YSc$_2$InN (space group P4/mmm) / PBEsol / cell volume per atom 19 Å^3/atom